Computed values

## FeNi3 in I4/mmm
r2SCAN meta-GGA results
CIE L*: 86
color coordinate a*: -1
CIELAB b* (+ yellow, − blue): 0.00
CIELAB chroma C*: 1

## Pt5PdP in P4/mmm, #123
r2SCAN meta-GGA results
DOS(E_F) (with SOC): 0.71 per eV per atom

## WLa2O6 in Pbca, #61
r2SCAN meta-GGA results
CBM effective mass: 2.20 m0

## (NH4)2VOF4·H2O in P2_1/c, #14
r2SCAN+U+rVV10 shifted to the HSE06 gap results
static refractive index n(0): 1.51
high-frequency dielectric constant ε_∞: 2.28
refractive index n (λ = 589 nm): 1.52
optical birefringence (λ → ∞): 0.085
refractive-index anisotropy at 589 nm: 0.090
V-number: 61